We ran LAK on r2SCAN geometries on an O atom (bonded to 3 In; 2.47 Å from the defect) at interstitial H (charge -1; as H on metal; nearest metals Ga at 1.6 Å, In at 2.3 Å, Zn at 2.7 Å, In at 2.8 Å and In at 3.3 Å) in amorphous In-Ga-Zn-O (In:Ga:Zn = 3:2:1) (remark: such values missed their lab check; a learned potential made the glass; usually not the lowest form at this charge) and found that its ¹⁷O QCC (C_Q) is 5.84 MHz.

When an O atom (bonded to 1 In and 3 Ga at 1.94 to 2.18 Å) in indium gallium oxide (amorphous, 1 In per 1 Ga) (defect-free, quenched sample 6) is calculated with r2SCAN with semicore states (remark: such values missed their lab check; a learned potential made the glass), the ¹⁷O QCC (C_Q) is 2.19 MHz.

We ran r2SCAN on an O atom (of a hydroxyl; neighbours Ga at 1.92 Å (which has 4 O), Ga at 1.95 Å (4 O); H at 0.974 Å; 0.97 Å from the defect) at an O vacancy holding two H (charge +2; as one H on metal and a hydroxyl; the missing O was bonded to 2 Ga and 1 Zn; nearest metals Ga at 1.9 Å, Ga at 1.9 Å, Ga at 3.5 Å, Zn at 3.8 Å and Ga at 3.8 Å) in gallium zinc oxide (amorphous, 1 Ga per 1 Zn) (remark: such values missed their lab check; a learned potential made the glass; includes a lasting rearrangement of the glass; the sign means little, as η is near 1) and found that its ¹⁷O QCC (C_Q) is 7.39 MHz and its EFG tensor asymmetry is 0.81.

We ran HSE06 on r2SCAN geometries on an O atom (bonded to 3 Ga; 3.95 Å from the defect) at an O vacancy holding two H (charge +2; as one H on metal and a hydroxyl; the missing O was bonded to 2 Ga and 1 Zn; nearest metals Zn at 1.7 Å, Ga at 1.8 Å, Ga at 3.1 Å, Ga at 3.3 Å and Ga at 3.3 Å) in gallium zinc oxide (amorphous, 2 Ga per 1 Zn) (remark: such values missed their lab check; a learned potential made the glass; includes a lasting rearrangement of the glass) and found that its ¹⁷O QCC (C_Q) is 5.42 MHz.

We ran r2SCAN with semicore states on an O atom (bonded to 2 In and 1 Ga at 1.81 to 2.14 Å) in amorphous In-Ga oxide (In:Ga = 2:1) (defect-free, quenched sample 7) (remark: such values missed their lab check; a learned potential made the glass) and found that its ¹⁷O QCC (C_Q) is 5.69 MHz.

When an O atom (bonded to 4 Zn; 3.95 Å from the defect) at interstitial H (charge -1; as H on metal; nearest metals Zn at 1.6 Å, Zn at 1.7 Å, Zn at 2.0 Å, Zn at 2.6 Å and Zn at 3.4 Å) in indium zinc oxide (amorphous, 1 In per 3 Zn) is calculated with LAK on r2SCAN geometries (remark: such values missed their lab check; a learned potential made the glass; usually not the lowest form at this charge), the ¹⁷O QCC (C_Q) is -1.72 MHz.

When an O atom (bonded to 2 Ga and 1 Zn at 1.81 to 1.90 Å) in amorphous Ga-Zn oxide (Ga:Zn = 5:1) (defect-free, quenched sample 6) is calculated with r2SCAN with semicore states (remark: such values missed their lab check; a learned potential made the glass), the ¹⁷O QCC (C_Q) is 6.00 MHz.

When an O atom (bonded to 2 In and 2 Zn; 3.00 Å from the defect) at an O vacancy (charge +2; the missing O was bonded to 1 In and 3 Zn; nearest metals Zn at 2.1 Å, Zn at 2.3 Å, In at 2.6 Å, Zn at 2.9 Å and Zn at 2.9 Å) in indium zinc oxide (amorphous, 1 In per 2 Zn) is calculated with r2SCAN (remark: such values missed their lab check; a learned potential made the glass; the sign means little, as η is near 1), the ¹⁷O QCC (C_Q) is 2.60 MHz and the EFG tensor asymmetry is 0.95.